First-principles data

## BaGeS3(001) in P2_1/c, BaS termination above S
r2SCAN+rVV10 results
Δz of surface Ba (positive away from the slab center): -0.47 Å
Δz of surface S (positive away from the slab center): -0.07 Å

## Nd2CoMnO6(010) in P2_1/c, O termination above O and Nd
r2SCAN+U results
Δz of surface O (positive away from the slab center): -0.24 Å

## Zr5CuBi3(11-20) in P6_3/mcm, Zr termination above 2 Bi
r2SCAN meta-GGA results
Δz of surface Zr (positive away from the slab center): -0.47 Å

## Sc3Rh3GeAs2 in P-62m, (10-10) surface, ending in Sc over As
r2SCAN meta-GGA results
Δz of surface Sc (positive away from the slab center): -0.17 Å

## CaAu in Cmcm, (110) surface, ending in Ca over Au
r2SCAN meta-GGA results
Δz of surface Ca (positive away from the slab center): -0.16 Å

## Ge2SeS in Pmc21, (010) surface, ending in Ge over S
r2SCAN+rVV10 results
Δz of surface Ge (positive away from the slab center): -0.51 Å

## Y2PdGa(10-1) in P2_1/m, Y termination above Y and Ga
r2SCAN meta-GGA results
Δz of surface Y (positive away from the slab center): -0.13 Å

## Ca3Au4(11-20) in R-3, a half layer of Au termination above Ca
r2SCAN meta-GGA results
Δz of surface Au (positive away from the slab center): -0.31 Å

## Sc6Al2N(111) in Fm-3m, Sc3Al termination above N
r2SCAN meta-GGA results
Δz of surface Sc (positive away from the slab center): 0.02 Å
Δz of surface Al (positive away from the slab center): -0.09 Å

## CaGaN(100) in P4/nmm, CaGaN termination above CaGaN
r2SCAN meta-GGA results
Δz of surface Ca (positive away from the slab center): -0.08 Å
Δz of surface Ga (positive away from the slab center): 0.11 Å
Δz of surface N (positive away from the slab center): -0.23 Å

## AgCu3F6 in C2/m, (20-1) surface, ending in 2 F over F, pattern: 2 of 2 that end so
r2SCAN meta-GGA results
Δz of surface F (positive away from the slab center): -0.47 Å

## ordered Ga0.5Al0.5Sb(101) in I-42d, a half layer of Sb termination above Ga, Sb and Al
r2SCAN+rVV10 results
Δz of surface Sb (positive away from the slab center): -0.19 Å

## Al2TeS2(110) in I4_1md, S termination above Al
r2SCAN+rVV10 results
Δz of surface S (positive away from the slab center): 0.13 Å

## rhombohedral diantimony tritelluride(01-111), Te (out of SbTe) termination above Sb (out of SbTe) and Te
r2SCAN+rVV10 results
Δz of surface Te (positive away from the slab center): -0.07 Å

## InMoO4 in Cmmm, (111) surface, ending in O over O and InMo
r2SCAN+U results
Δz of surface O (positive away from the slab center): -0.12 Å

## Ba2SrTeO6(0001) in R-3, a half layer of Sr termination above Ba
r2SCAN meta-GGA results
Δz of surface Sr (positive away from the slab center): -0.16 Å

## YPdSi(001) in Pmmn, Pd termination above Si and Y
r2SCAN meta-GGA results
Δz of surface Pd (positive away from the slab center): -0.18 Å

## chalcopyrite ZnSnAs2 in I-42d, (110) surface, ending in As over ZnSn
r2SCAN+rVV10 results
Δz of surface As (positive away from the slab center): 0.10 Å

## ilmenite-type TiSnO3(0001) in R-3, Sn termination above 3 O
r2SCAN+rVV10 results
Δz of surface Sn (positive away from the slab center): 0.01 Å

## beta-sodium aluminum dioxide(010), O termination above NaAl
r2SCAN meta-GGA results
Δz of surface O (positive away from the slab center): -0.05 Å

## SrCaCuSi3(111) in Fmmm, 2 Si termination above SrCa
r2SCAN meta-GGA results
Δz of surface Si (positive away from the slab center): -0.17 Å

## Mg2InPN4(110) in Pmn2_1, In termination above N
r2SCAN meta-GGA results
Δz of surface In (positive away from the slab center): -0.26 Å

## cotunnite-type barium chlorobromide(100), Cl termination above Br
r2SCAN+rVV10 results
Δz of surface Cl (positive away from the slab center): -0.28 Å

## NdScSb(103) in I4/mmm, a half layer of Sc termination above Sb
r2SCAN+rVV10 results
Δz of surface Sc (positive away from the slab center): -0.10 Å